According to r2SCAN meta-GGA, CaAu2Zn3 in P6/mmm has an ε2 at 0.5 eV excluding the intraband (Drude) term of 130, an ε2 at 0.75 eV excluding the intraband (Drude) term of 105, an ε2 at 1 eV excluding the intraband (Drude) term of 55, an ε2 at 1.25 eV excluding the intraband (Drude) term of 32, an ε2 at 1.5 eV excluding the intraband (Drude) term of 19 and an ε2 at 2 eV excluding the intraband (Drude) term of 8.8.
According to r2SCAN meta-GGA, rhombohedral Rh10GeAs4 in No. 166 has a formation enthalpy of -0.51 eV/atom.
According to r2SCAN meta-GGA, rhombohedral K4NaF6 in No. 167 has an unscreened plasma frequency of 0.34 eV, an rms band velocity at the Fermi level of 0.27 ×10⁵ m/s, a λ × ρ0 of 134 ×10⁻¹⁶ Ω m², a smallest intraband plasma frequency of 0.27 eV, an ωp,max of 0.37 eV and a ρλ along the most favorable axis of 122 ×10⁻¹⁶ Ω m².
According to r²SCAN+U, rhombohedral Li2Ni3SbO8 in No. 148 has an effective hole mass parallel to the ab plane of 2.0 m0 and a hole effective mass along c of 2.4 m0.
According to r²SCAN + spin-orbit coupling, monoclinic Rb6HBr3F2 in No. 12 has a valence-band spin splitting of 0.00 meV, a valence-band spin-splitting constant of 0.00 eV Å, a spin splitting of the conduction band of 0.00 meV and a spin-splitting strength α in the conduction band of 0.00 eV Å.
According to r²SCAN+U, double perovskite Ca2NiOsO6 has a magnitude of ms(Ni) with SOC of 1.65 μB, a magnitude of ms(Os) with SOC of 0.80 μB and a net μ_spin (SOC) of 0.10 μB per formula unit.
At the r2SCAN meta-GGA level, tetragonal HgGaAlS4 in No. 82 shows an electron DOS effective mass of 0.27 m0, a CB effective density of states at room temperature of 3.5e+18 per cm³, a gap to the next-higher conduction band of 1.51 eV, a valence-band hole effective mass of 1.7 m0, a density of states effective mass of holes of 5.6 m0 and an effective density of states in the valence band at room temperature of 3.3e+20 per cm³.
According to r2SCAN meta-GGA, HoZn2 in Imma has a bare Drude plasma energy of 4.29 eV, a minimum Drude plasma frequency over polarization directions of 3.88 eV, a lowest plasmon energy of 13.45 eV, a −ε1/ε2 at 633 nm of 0.54, a solar energy absorption of an opaque layer of 38 % and a visible light transmittance of a 10 nm film of 38 %.
According to r²SCAN+rVV10, monoclinic BaSn4Bi2 in No. 12 has a Ba 5p orbital occupancy per atom of 6.0, an occupied Ba 5p band centre relative to EF of -13.94 eV, a Sn 5s orbital occupancy per atom of 1.7, an occupied Sn 5s band centre relative to EF of -6.65 eV, a Sn 5p orbital occupancy per atom of 2.4 and an occupied Sn 5p band centre relative to EF of -2.93 eV.
At the r²SCAN+U level, rhombohedral GdCrF6 in No. 148 shows a mean Bader charge on gadolinium atoms of 2.39 e, a mean Bader charge on chromium atoms of 2.09 e and a mean Bader charge on fluorine atoms of -0.75 e.
At the r2SCAN meta-GGA level, cubic Li15Pd4 in No. 220 shows an average Bader volume per Li atom of 4.0 Å³ and an average Bader volume per Pd atom of 59.6 Å³.
According to r²SCAN + spin-orbit coupling, triclinic TlHg2AlBr4 in No. 1 has a valence-band spin splitting of 7 meV, a valence-band spin-splitting constant of 0.11 eV Å and a spin splitting of the conduction band of 110 meV.
At the r2SCAN meta-GGA level, Ta2RhPt in Cmmm shows a bare Drude plasma energy of 6.90 eV, a minimum Drude plasma frequency over polarization directions of 6.85 eV, a lowest plasmon energy of 14.20 eV, a solar energy absorption of an opaque layer of 37 %, a visible light transmittance of a 10 nm film of 14 % and a bandwidth of hyperbolic dispersion of 0.00 eV.
According to r2SCAN meta-GGA, monoclinic MgCu2Au6 in No. 12 has a real dielectric function ε1(633 nm) of -12 and an imaginary dielectric function ε2(633 nm) of 5.4.
At the r²SCAN+rVV10 shifted to the HSE06 gap level, triclinic C18H16O5S in No. 2 shows an absorption threshold for vertical transitions at α = 1 μm⁻¹ of 3.40 eV, a calculated blueshift of the absorption onset from the bandgap of 0.12 eV, an absorption threshold for vertical transitions at α = 10 μm⁻¹ of 3.53 eV, an α at 589 nm (direct transitions only) of 0.00 per μm and a limiting efficiency of a 0.5-micrometre-thick solar cell based on the direct absorption spectrum of 1.2 %.
At the r²SCAN shifted to the HSE06 gap level, Li3Ag3ZnF8 in R-3m shows a refractive index for 589 nm light polarised normal to the c axis of 1.65 and a c-axis refractive index at 589 nm of 1.64.